oxygen vacancy point defect in non-crystalline InGaZnO4 (O bonded to In ×1, Ga ×2 and Zn ×1, mean of such sites) was studied in r²SCAN (remark: a learned potential made the glass; not checked against measurements), where its energy relative to the average O site (charge +2) equals -0.11 eV.